DFT results

* non-crystalline InGaZnO₄, Ga atom (neighbours O at 1.84, 1.88, 2.01 and 2.02 Å; H at 1.67 Å; nearest metal Zn at 3.11 Å; 1.67 Å from the defect) at an O vacancy holding one H (charge -1; as H on metal; the missing O was bonded to 1 In, 1 Ga and 2 Zn; nearest metals Ga at 1.7 Å, Zn at 2.0 Å, Zn at 2.4 Å, In at 3.1 Å and Ga at 3.2 Å): r2SCAN (remark: not checked against measurements; a learned potential made the glass; it may ionize in a larger cell; metals trap two of the electrons, and in HSE06 such forms are almost never as stable as charge +1; without the cell's charged background, about 0.2 eV higher per unit of positive charge; with the core hole its sign may differ) initial-state Ga 1s core-level binding energy shift relative to the Ga average in the defect-free film -0.20 eV, initial-state chemical shift of the Ga 1s XPS binding energy from the same atom's defect-free value -0.09 eV
* amorphous In-Ga-Zn oxide (In:Ga:Zn = 1:3:6), Ga atom (bonded to 4 O; 3.47 Å from the defect) at interstitial H (charge -1; as H on metal; nearest metals Zn at 1.7 Å, In at 1.8 Å, In at 2.7 Å, Zn at 3.3 Å and In at 3.4 Å): r2SCAN (remark: not checked against measurements; a learned potential made the glass; usually not the lowest form at this charge; without the cell's charged background, about 0.2 eV higher per unit of positive charge; with the core hole its sign may differ) initial-state Ga 1s core-level binding energy shift relative to the Ga average in the defect-free film 0.00 eV, initial-state chemical shift of the Ga 1s XPS binding energy from the same atom's defect-free value -0.43 eV
* a-InGaZnO (In:Ga:Zn = 3:1:2), Ga atom (bonded to 5 O; 3.88 Å from the defect) at interstitial H (charge +1; as a hydroxyl; nearest metals Zn at 2.4 Å, In at 2.7 Å, In at 2.7 Å, In at 2.7 Å and Ga at 3.4 Å): r2SCAN (remark: not checked against measurements; a learned potential made the glass; without the cell's charged background, about 0.2 eV higher per unit of positive charge; with the core hole its sign may differ) initial-state Ga 1s core-level binding energy shift relative to the Ga average in the defect-free film -0.05 eV, initial-state chemical shift of the Ga 1s XPS binding energy from the same atom's defect-free value -0.01 eV
* amorphous In-Ga oxide (In:Ga = 1:2), Ga atom (neighbours O at 1.88, 1.94, 1.94, 1.97 and 1.98 Å; nearest metal In at 3.01 Å; 3.2 Å from the defect) at interstitial H (charge +1; as a hydroxyl; nearest metals Ga at 2.3 Å, In at 2.5 Å, Ga at 2.7 Å, Ga at 2.8 Å and In at 3.1 Å): r2SCAN (remark: not checked against measurements; a learned potential made the glass; without the cell's charged background, about 0.2 eV higher per unit of positive charge; with the core hole its sign may differ) initial-state Ga 1s core-level binding energy shift relative to the Ga average in the defect-free film -0.14 eV, initial-state chemical shift of the Ga 1s XPS binding energy from the same atom's defect-free value 0.27 eV
* amorphous In-Ga mixed oxide with a molar In-to-Ga ratio of 3:1, Ga atom (neighbours O at 1.79, 1.82 and 1.83 Å; H at 1.67 Å; nearest metal Ga at 3.06 Å; 1.67 Å from the defect) at an O vacancy holding one H (charge -1; as H on metal; the missing O was bonded to 2 In and 2 Ga; nearest metals Ga at 2.0 Å, In at 2.2 Å, In at 2.4 Å, Ga at 2.5 Å and Ga at 3.3 Å): r2SCAN (remark: not checked against measurements; a learned potential made the glass; it may ionize in a larger cell; metals trap two of the electrons, and in HSE06 such forms are almost never as stable as charge +1; includes a lasting rearrangement of the glass; without the cell's charged background, about 0.2 eV higher per unit of positive charge; with the core hole its sign may differ) initial-state Ga 1s core-level binding energy shift relative to the Ga average in the defect-free film 0.03 eV, initial-state chemical shift of the Ga 1s XPS binding energy from the same atom's defect-free value 0.30 eV
* a-InGaZnO (In:Ga:Zn = 1:1:4), Ga atom (bonded to 4 O; 3.85 Å from the defect) at an O vacancy holding one H (charge +1; as H on metal; the missing O was bonded to 1 In and 3 Zn; nearest metals Zn at 1.7 Å, Zn at 1.9 Å, In at 2.2 Å, Zn at 2.5 Å and Ga at 3.6 Å): r2SCAN (remark: not checked against measurements; a learned potential made the glass; without the cell's charged background, about 0.2 eV higher per unit of positive charge; with the core hole its sign may differ) initial-state Ga 1s core-level binding energy shift relative to the Ga average in the defect-free film 0.06 eV, initial-state chemical shift of the Ga 1s XPS binding energy from the same atom's defect-free value -0.01 eV
* amorphous In-Ga mixed oxide with a molar In-to-Ga ratio of 1:5, Ga atom (bonded to 4 O; 3.39 Å from the defect) at interstitial H (charge +1; as a hydroxyl; nearest metals Ga at 2.3 Å, Ga at 2.4 Å, Ga at 2.5 Å, Ga at 2.8 Å and Ga at 3.4 Å): r2SCAN (remark: not checked against measurements; a learned potential made the glass; includes a lasting rearrangement of the glass; without the cell's charged background, about 0.2 eV higher per unit of positive charge; with the core hole its sign may differ) initial-state Ga 1s core-level binding energy shift relative to the Ga average in the defect-free film -0.25 eV, initial-state chemical shift of the Ga 1s XPS binding energy from the same atom's defect-free value 0.01 eV
* amorphous Ga-Zn mixed oxide with a molar Ga-to-Zn ratio of 2:1, Ga atom (bonded to 4 O; 3.98 Å from the defect) at interstitial H (charge +1; as a hydroxyl; nearest metals Ga at 2.2 Å, Ga at 2.3 Å, Ga at 2.6 Å, Ga at 2.8 Å and Ga at 3.4 Å): r2SCAN (remark: not checked against measurements; a learned potential made the glass; without the cell's charged background, about 0.2 eV higher per unit of positive charge; with the core hole its sign may differ) initial-state Ga 1s core-level binding energy shift relative to the Ga average in the defect-free film 0.10 eV, initial-state chemical shift of the Ga 1s XPS binding energy from the same atom's defect-free value 0.06 eV
* amorphous Ga-Zn mixed oxide with a molar Ga-to-Zn ratio of 1:5, Ga atom (neighbours O at 1.77, 1.78 and 1.79 Å; nearest metal Zn at 3.07 Å; 2.04 Å from the defect) at an O vacancy (charge +2; the missing O was bonded to 1 Ga and 2 Zn; nearest metals Zn at 2.0 Å, Ga at 2.0 Å, Zn at 2.5 Å, Zn at 3.2 Å and Ga at 3.2 Å): r2SCAN (remark: not checked against measurements; a learned potential made the glass; without the cell's charged background, about 0.2 eV higher per unit of positive charge; with the core hole its sign may differ) initial-state Ga 1s core-level binding energy shift relative to the Ga average in the defect-free film 1.29 eV, initial-state chemical shift of the Ga 1s XPS binding energy from the same atom's defect-free value 1.53 eV
* amorphous In-Ga-Zn oxide (In:Ga:Zn = 1:3:2), Ga atom (with a share of the trapped electrons; neighbours O at 1.87, 1.88 and 1.90 Å; nearest metal Ga at 2.57 Å; 1.66 Å from the defect) at an O vacancy (charge 0; the missing O was bonded to 3 Ga; nearest metals Ga at 1.4 Å, Ga at 1.7 Å, Ga at 1.9 Å, Zn at 3.5 Å and Zn at 3.5 Å): r2SCAN (remark: not checked against measurements; a learned potential made the glass; with the core hole its sign may differ) initial-state Ga 1s core-level binding energy shift relative to the Ga average in the defect-free film -0.19 eV, initial-state chemical shift of the Ga 1s XPS binding energy from the same atom's defect-free value -0.14 eV
* a-InGaZnO (In:Ga:Zn = 4:2:3), Ga atom (bonded to 4 O; 2.48 Å from the defect) at interstitial H (charge -1; as a hydroxyl; nearest metals Zn at 2.4 Å, Zn at 2.4 Å, Ga at 2.5 Å, Zn at 2.6 Å and Ga at 2.8 Å): r2SCAN (remark: not checked against measurements; a learned potential made the glass; it may ionize in a larger cell; metals trap two of the electrons, and in HSE06 such forms are almost never as stable as charge +1; without the cell's charged background, about 0.2 eV higher per unit of positive charge; with the core hole its sign may differ) initial-state Ga 1s core-level binding energy shift relative to the Ga average in the defect-free film -0.24 eV, initial-state chemical shift of the Ga 1s XPS binding energy from the same atom's defect-free value 0.02 eV
* amorphous Ga2O3, Ga atom (bonded to 5 O; 2.12 Å from the defect) at an O vacancy (charge +2; the missing O was bonded to 3 Ga; nearest metals Ga at 2.0 Å, Ga at 2.1 Å, Ga at 2.7 Å, Ga at 3.0 Å and Ga at 3.0 Å): r2SCAN (remark: not checked against measurements; a learned potential made the glass; without the cell's charged background, about 0.2 eV higher per unit of positive charge; with the core hole its sign may differ) initial-state Ga 1s core-level binding energy shift relative to the Ga average in the defect-free film 0.51 eV, initial-state chemical shift of the Ga 1s XPS binding energy from the same atom's defect-free value 0.52 eV
* a-InGaZnO (In:Ga:Zn = 2:1:1), Ga atom (bonded to 4 O; 3.65 Å from the defect) at an O vacancy (charge 0; the missing O was bonded to 1 In, 1 Ga and 2 Zn; nearest metals In at 1.5 Å, Ga at 1.8 Å, Zn at 1.8 Å, Zn at 2.8 Å and Ga at 3.7 Å): r2SCAN (remark: not checked against measurements; a learned potential made the glass; with the core hole its sign may differ) initial-state Ga 1s core-level binding energy shift relative to the Ga average in the defect-free film -0.29 eV, initial-state chemical shift of the Ga 1s XPS binding energy from the same atom's defect-free value -0.06 eV
* a-InGaZnO (In:Ga:Zn = 3:2:1), Ga atom (bonded to 5 O and 1 H; to 6 O without the defect; 1.98 Å from the defect) at an O vacancy holding one H (charge -1; as H on metal; the missing O was bonded to 3 In and 1 Ga; nearest metals Ga at 2.0 Å, In at 2.3 Å, In at 2.3 Å, In at 2.8 Å and Zn at 3.5 Å): r2SCAN (remark: not checked against measurements; a learned potential made the glass; it may ionize in a larger cell; metals trap two of the electrons, and in HSE06 such forms are almost never as stable as charge +1; includes a lasting rearrangement of the glass; without the cell's charged background, about 0.2 eV higher per unit of positive charge; with the core hole its sign may differ) initial-state Ga 1s core-level binding energy shift relative to the Ga average in the defect-free film -0.08 eV, initial-state chemical shift of the Ga 1s XPS binding energy from the same atom's defect-free value 0.19 eV
* a-InGaZnO (In:Ga:Zn = 2:1:2), Ga atom (bonded to 4 O; 3.27 Å from the defect) at interstitial H (charge -1; as a hydroxyl; nearest metals Ga at 2.3 Å, In at 2.4 Å, In at 2.6 Å, Zn at 2.7 Å and In at 2.9 Å): r2SCAN (remark: not checked against measurements; a learned potential made the glass; metals trap two of the electrons, and in HSE06 such forms are almost never as stable as charge +1; without the cell's charged background, about 0.2 eV higher per unit of positive charge; with the core hole its sign may differ) initial-state Ga 1s core-level binding energy shift relative to the Ga average in the defect-free film 0.22 eV, initial-state chemical shift of the Ga 1s XPS binding energy from the same atom's defect-free value 0.09 eV
* a-InGaZnO (In:Ga:Zn = 1:4:1), Ga atom (bonded to 4 O; 3.77 Å from the defect) at an O vacancy holding one H (charge +1; as H on metal; the missing O was bonded to 3 Ga; nearest metals Ga at 1.8 Å, Ga at 2.3 Å, Ga at 2.8 Å, Ga at 3.0 Å and Ga at 3.1 Å): r2SCAN (remark: not checked against measurements; a learned potential made the glass; without the cell's charged background, about 0.2 eV higher per unit of positive charge; with the core hole its sign may differ) initial-state Ga 1s core-level binding energy shift relative to the Ga average in the defect-free film 0.13 eV, initial-state chemical shift of the Ga 1s XPS binding energy from the same atom's defect-free value -0.08 eV
* a-InGaZnO (In:Ga:Zn = 1:2:1), Ga atom (bonded to 6 O; 3.81 Å from the defect) at an O vacancy holding one H (charge -1; as H on metal; the missing O was bonded to 3 Ga; nearest metals Ga at 1.4 Å, Zn at 2.0 Å, Ga at 2.3 Å, Zn at 3.0 Å and Ga at 3.2 Å): r2SCAN (remark: not checked against measurements; a learned potential made the glass; metals trap two of the electrons, and in HSE06 such forms are almost never as stable as charge +1; without the cell's charged background, about 0.2 eV higher per unit of positive charge; with the core hole its sign may differ) initial-state Ga 1s core-level binding energy shift relative to the Ga average in the defect-free film 0.26 eV, initial-state chemical shift of the Ga 1s XPS binding energy from the same atom's defect-free value -0.01 eV